## Co₂TiMg (space group Fm3̄m)
DFT (r2SCAN) results
total magnetic moment per atom: 0.00 μB per atom

## C₄H₁₀I₃NOPb (space group P2₁2₁2₁)
r2SCAN+SOC results
spin-orbit-induced spin splitting in the valence band: 24 meV
spin splitting of the conduction band: 31 meV

## MgPd5Al2 (space group Pbam)
DFT (r2SCAN) results
PDOS(EF) of palladium 4d orbitals per eV per atom of Pd: 0.12
PDOS(EF) of aluminum 3p orbitals per eV per atom of Al: 0.30

## SnBaSb (space group P6̄m2)
r2SCAN+rVV10 results
real part ε1 of the complex permittivity for 633 nm light: 4.6
ε2 at 633 nm: 17